Simulation summary

Within r2SCAN meta-GGA, Ru-for-Ni substitution at the coincidence-site-lattice interface of NiAl(110) with O-terminated α-quartz SiO2(0001) (substitutional solute on the Ni sublattice at 3.3 Å from the interfacial plane, 1.74 nm² per solute, 15:8 supercell matching, rotation 30°, in-plane strain in SiO2 of 2.9% and 0.8%) (remark: not checked against measurements; an idealized interface, with no sites tried inside the SiO2; the partner has distorted) is found to have a ΔE_seg from a substitutional site in bulk NiAl (negative = attractive) of -0.01 eV.